Computed values

yttrium platinum bismuth antimonide (Y2Pt2BiSb) in No. 160, (11-20) face, 7.1-Å-thick slab
functional: DFT-PBE
surface energy: 1.06 J/m²

SnO2 in P3221, (0001) surface, 6.4 Å film
functional: DFT-PBE
surface energy: 0.76 J/m²

Mo2Cr intermetallic in No. 139, (110) face, 4.3-Å-thick slab
functional: DFT-PBE
remark: doubtful
surface energy: 2.67 J/m²

indium tungsten oxide (In2WO6) in No. 136, (001) face, 19.3-Å-thick slab
functional: PET-OMat-S (machine-learned potential)
surface energy: 1.16 J/m²

Sc4AlGaN6 in C2/m, (010) surface, 9.2 Å film
functional: DFT-PBEsol
surface energy: 2.67 J/m²

(0001) corundum-type titanium sesquioxide surface, 6.9-Å-thick slab
functional: DFT-PBEsol
surface energy: 1.84 J/m²

orthorhombic PtSi in Pnma, (001) surface, 9.0 Å film
functional: DFT-PBE
surface energy: 1.45 J/m²

(100) θ-aluminium oxide surface, 17.2-Å-thick slab
functional: DFT-PBE
remark: doubtful: it includes the strain energy of another functional's geometry
surface energy: 0.65 J/m²
observed: Al2O3 (phase not stated): mean surface energy 0.905 J/m² (face)

CsKSnCl6 in F-43m, (110) surface, 3.7 Å film
functional: PET-OMAD-S (machine-learned potential)
surface energy: 0.09 J/m²

(010) ordered Zr0.5Ti0.5Si surface in No. 11, 7.4-Å-thick slab
functional: DFT-PBE
remark: doubtful: it includes the strain energy of another functional's geometry
surface energy: 1.82 J/m²

Fe3Co intermetallic in No. 65, (010) face, 5.9-Å-thick slab
functional: PET-OMat-S (machine-learned potential)
surface energy: 2.44 J/m²

Fe2PtNi in Pmmm, (110) surface, 8.5 Å film
functional: PET-OMat-S (machine-learned potential)
surface energy: 1.87 J/m²

palladium nickel silicide (PdNiSi4) in No. 166, (11-20) face, 5.9-Å-thick slab
functional: DFT-PBEsol
surface energy: 1.28 J/m²

indium gallium aluminum phosphide (In3Ga2AlP6) in No. 5, (100) face, 18.0-Å-thick slab
functional: DFT-PBE
remark: doubtful: it includes the strain energy of another functional's geometry
surface energy: 0.67 J/m²

(110) bcc tantalum metal surface, 11.7-Å-thick slab
functional: DFT (LDA)
remark: doubtful: it includes the strain energy of another functional's geometry
surface energy: 2.62 J/m²
observed: Ta (Im-3m): mean surface energy 2.5 J/m² (at the melting point)

V2Al5 intermetallic in No. 127, (100) face, 13.4-Å-thick slab
functional: DFT-PBE
remark: doubtful: it includes the strain energy of another functional's geometry
surface energy: 1.95 J/m²

(11-20) wurtzite gallium(III) phosphide surface in No. 186, 5.7-Å-thick slab
functional: DFT-PBEsol
surface energy: 0.83 J/m²
observed: GaP (F-43m): surface energy 0.94 J/m² ((110) face, fracture energy, fracture experiments)

(11-20) Ti2Hf2C3N surface in No. 166, 7.9-Å-thick slab
functional: DFT-PBEsol
surface energy: 3.44 J/m²

Mo in Im-3m, (110) surface, 8.9 Å film
functional: LDA (VWN)
remark: doubtful: it includes the strain energy of another functional's geometry
surface energy: 3.28 J/m²
observed: Mo (Im-3m): mean surface energy 1.96 J/m² (solid-vapor, at the melting point)

cesium palladium iodide (Cs2PdI6) in No. 139, (100) face, 13.8-Å-thick slab
functional: DFT-PBEsol
remark: doubtful: it includes the strain energy of another functional's geometry
surface energy: 0.13 J/m²

(11-20) NbNaSeS surface in No. 187, 5.1-Å-thick slab
functional: DFT (LDA)
surface energy: 1.27 J/m²

(11-20) ordered KBeAs0.5P0.5 surface in No. 187, 7.6-Å-thick slab
functional: PET-MAD-S 1.6 (machine-learned potential)
surface energy: 0.60 J/m²

gallium aluminum phosphide (GaAl2P3) in No. 156, (11-20) face, 9.7-Å-thick slab
functional: DFT-PBEsol
surface energy: 0.96 J/m²

scandium copper aluminum oxide (ScCu2AlO4) in No. 12, (010) face, 4.5-Å-thick slab
functional: MACE-MPA-0+D3(BJ) (machine-learned potential)
surface energy: 1.44 J/m²

(010) ordered Al0.25Ga0.75As surface in No. 8, 6.0-Å-thick slab
functional: DFT (LDA)
surface energy: 0.78 J/m²

(100) ordered InTe0.5S0.5 surface in No. 31, 4.2-Å-thick slab
functional: PW91
remark: doubtful: it includes the strain energy of another functional's geometry
surface energy: 0.03 J/m²

Cd2Hg2ZnTe5 in R3m, (11-20) surface, 6.9 Å film
functional: PET-OMAD-S (machine-learned potential)
surface energy: 0.23 J/m²

Sc2O3 (scandium(III) oxide) in No. 167, (0001) face, 7.2-Å-thick slab
functional: PET-OMat-S+D3(BJ) (machine-learned potential)
surface energy: 1.55 J/m²

Au2O3 (digold trioxide) in No. 43, (010) face, 6.4-Å-thick slab
functional: MACE-MPA-0+D3(BJ) (machine-learned potential)
surface energy: 1.31 J/m²

Al3Sn intermetallic in No. 139, (100) face, 8.5-Å-thick slab
functional: DFT-PBE
remark: doubtful: it includes the strain energy of another functional's geometry
surface energy: 0.53 J/m²

(110) chalcopyrite copper gallium ditelluride surface, 8.5-Å-thick slab
functional: DFT-PBEsol
surface energy: 0.40 J/m²

Ga4AlP2As3 in R3m, (11-20) surface, 7.9 Å film
functional: DFT-r2SCAN
remark: doubtful: it includes the strain energy of another functional's geometry
surface energy: 0.79 J/m²